At the DFT-LDA level, KRbAsOF5 (space group Imm2, no. 44) shows a formation energy of -2.53 eV/atom. At the r2SCAN+D3(BJ)-ATM level, Nb substituting for Mo (site 1 of 2) in WMoS4 (space group Cm) (1 in 6) (remark: doubtful) shows a net spin moment of the cell of 0.140 μB and a largest spin moment on one atom of 0.029 μB. At the HISS+SOC level, the NaCa3Bi2H(010) surface (space group Immm, no. 71) (9.4-Å-thick slab) shows an electron affinity of 2.07 eV. According to PET-OMAD-S (machine-learned potential), a neutral vacant germanium site (site 2 of 6) in Ge2SiC (space group Pm, no. 6) (relative to the pure elements, supercell of 24 atoms) has a formation energy of 0.68 eV. At the PET-OMAD-S (machine-learned potential) level, the BeP2(001) surface (space group P21/c, no. 14) (6.9-Å-thick slab) shows a surface energy of 1.14 J/m2. At the hybrid DFT (HSE06) level, Ge6Si9Sb (space group P1, no. 1) (middle impurity pair) (remark: doubtful: it includes the strain energy of another functional's geometry) shows an interaction energy of the pair (negative for attraction) of 0.315 eV. Experiment gives bulk BaAg2GeS4 (tetragonal, I-42m) a band gap of 2.12 eV. At the HISS level, the BaAg2GeS4(001) surface (space group I222, no. 23) (11.9-Å-thick slab) shows a calculated band gap of 2.80 eV. According to SevenNet-l3i5 (machine-learned potential), the Pb2SeTe(100) surface (space group Pmn21, no. 31) (4.5-Å-thick slab) has a surface energy of 0.14 J/m2.